{"formula": "Cd3Hf on an a-ZrO2 substrate", "xc": "r2SCAN", "remark": "a learned potential made the glass", "work function of the parted electrode [eV]": 3.784, "unrelaxed work of separation [J/m²]": 1.341}
{"formula": "aluminum occupying Ge or Si lattice sites at the interface of Si0.5Ge0.5 on (001)-oriented silicon", "case": "0.84×10¹⁴ cm⁻²", "xc": "r2SCAN", "remark": "the alloy is an ordered stand-in", "segregation energy (from the interior of Si) [eV]": -0.30, "segregation energy (from the interior of Si0.5Ge0.5) [eV]": 0.08}
{"formula": "F-43m InAs(100)/I-42d CuAlTe2(001) heterostructure, fit 2", "xc": "HSE06", "remark": "not checked against measurements", "valence offset (film less substrate) [eV]": -0.40, "conduction offset (film less substrate) [eV]": -2.22}
{"formula": "P63mc CdS(11-20)/P2/c GdTaO4(11-1) heterostructure", "xc": "r2SCAN+rVV10 with HSE06 band edges", "remark": "4f levels left out", "valence offset (film less substrate) [eV]": 1.85, "conduction offset (film less substrate) [eV]": -1.56}